Simulation summary

NiO in Fm-3m (-1.6% biaxial strain in the (110) plane) was studied in PBEsol (remark: not the ground state), where its density of states within about 0.2 eV of the Fermi energy equals 0.759 states/eV per atom, its ⟨v_F⟩ equals 3.130 10⁵ m/s, its spin polarization near E_F equals -9.91 % and its max. atomic spin moment m_s equals 1.286 Bohr magnetons. In the lab, unstrained NiO (Fm-3m) shows an ordered moment of 2 μB (for Ni, bulk).